DFT results

TiPdSi (P63mc)
functional: r²SCAN
ρ0λ along c: 38.33 10⁻¹⁶ Ω m²

Ni2HfGe2 (I4/mmm)
functional: SOGGA
ρ0λ along c: 7.718 10⁻¹⁶ Ω m²

CoGe2 (cobalt digermanide) (I4/mcm)
functional: r²SCAN
ρ0λ along c: 16.65 10⁻¹⁶ Ω m²

NiCuAs (P4/nmm), constrained to the NiZnAs lattice
functional: GGA-PBEsol
ρ0λ along c: 9.457 10⁻¹⁶ Ω m²

Cu2Al3 (I4/mmm)
functional: r²SCAN
ρ0λ along c: 8.083 10⁻¹⁶ Ω m²

AgCu5 (R32), constrained to the RhCu5 lattice
functional: GGA-PBEsol
ρ0λ along c: 8.733 10⁻¹⁶ Ω m²

LaPt2Al2 (P4/mmm), constrained to the LaPt2Zn2 lattice
functional: GGA-PBEsol
ρ0λ along c: 18.16 10⁻¹⁶ Ω m²

body-centered cubic vanadium, uniaxially strained by +1.5% along [111]
functional: DFT-LDA
ρ0λ along c: 3.311 10⁻¹⁶ Ω m²

CaNbP (P4/nmm)
functional: r²SCAN
ρ0λ along c: 24.94 10⁻¹⁶ Ω m²

ScAlGa (I4/mmm)
functional: r²SCAN
ρ0λ along c: 15.17 10⁻¹⁶ Ω m²

ZnLaSn (I4/mmm)
functional: GGA-PBEsol
ρ0λ along c: 27.75 10⁻¹⁶ Ω m²
Hill-averaged Poisson ratio: 0.274
aggregate compressional wave velocity VP: 3.872 km/s
transverse wave speed cT in a polycrystalline solid: 2.160 km/s
elastic-constant Debye temperature TD: 243.7 K

Hf3ON (R3m), constrained to the Hf3CN lattice
functional: r²SCAN
ρ0λ along c: 8.518 10⁻¹⁶ Ω m²

BaAuSi3 (I4mm)
functional: GGA-PBEsol
ρ0λ along c: 59.27 10⁻¹⁶ Ω m²

ZrNiAl (P63/mmc)
functional: r²SCAN
ρ0λ along c: 9.215 10⁻¹⁶ Ω m²

BaZn2InSn (I-4m2), constrained to the BaAu2InSn lattice
functional: GGA-PBEsol
ρ0λ along c: 28.12 10⁻¹⁶ Ω m²

Sc2HfZnN (P4/mmm), constrained to the Sc2TiZnN lattice
functional: GGA-PBEsol
ρ0λ along c: 15.77 10⁻¹⁶ Ω m²

Ag5Se (P-62m)
functional: GGA-PBEsol
ρ0λ along c: 16.35 10⁻¹⁶ Ω m²

HfNi2Si2 (I4/mmm), uniaxially strained by +2% along [001]
functional: GGA-PBEsol
ρ0λ along c: 7.143 10⁻¹⁶ Ω m²
strain energy Es: 2.752 meV/atom
axial stress under uniaxial loading (tensile positive): 3.471 GPa

WMo2 (P4/mmm), on the lattice of TaMo2
functional: r²SCAN
ρ0λ along c: 7.444 10⁻¹⁶ Ω m²

hexagonal close-packed rhodium metal
functional: GGA-PBEsol
ρ0λ along c: 2.664 10⁻¹⁶ Ω m²

PtNi3Si2 (P4mm)
functional: r²SCAN
ρ0λ along c: 34.34 10⁻¹⁶ Ω m²

HfCo2B2 (I4/mmm)
functional: r²SCAN
ρ0λ along c: 6.111 10⁻¹⁶ Ω m²

HfW2C2 (R-3m)
functional: r²SCAN
ρ0λ along c: 8.270 10⁻¹⁶ Ω m²

HfN (hafnium mononitride) (P63/mmc)
functional: GGA-PBEsol
ρ0λ along c: 5.906 10⁻¹⁶ Ω m²